| compound | space group | functional | remark | result |
|---|---|---|---|---|
| SrSn2Te3 | C2/m | DFT-LDA | - | V/N 32.5 Å^3/atom |
| orthorhombic CuAl₂Mo | No. 47 | PET-OMat-S (machine-learned potential) | - | bulk modulus B 136 GPa |
| orthorhombic GaSc₂P | No. 63 | PET-OMat-S (machine-learned potential) | - | shear modulus (VRH average) 42.01 GPa; aggregate Young's modulus Y (VRH) 107.8 GPa; isotropic Poisson ratio (VRH) 0.282; isotropic aggregate VP 5.853 km/s; transverse sound velocity vt of the polycrystalline aggregate 3.223 km/s; elastic Debye temperature θD 396.9 K |
| Al3TiRh4 | P4/mmm | DFT (PBEsol) | without LO-TO splitting | ω_max(Γ) 374 cm^-1 |
| monoclinic SnKH | No. 11 | DFT (PBEsol) | - | direction-averaged hole mass mh (harmonic mean) 0.338 m0; shear modulus (VRH average) 9.88 GPa; aggregate Young's modulus Y (VRH) 24.61 GPa; isotropic Poisson ratio (VRH) 0.245; isotropic aggregate VP 2.960 km/s |
| trigonal Ge₂BO₃Br | No. 150 | PET-OMAD-S (machine-learned potential) | - | V/N 16.5 Å^3/atom |
| tetragonal Al₆CuLa | No. 123 | PET-MAD-S 1.6 (machine-learned potential) | - | V/N 19.1 Å^3/atom |
| hexagonal Cd₂Y | No. 191 | BEEF-vdW | - | E_form -0.30 eV/atom |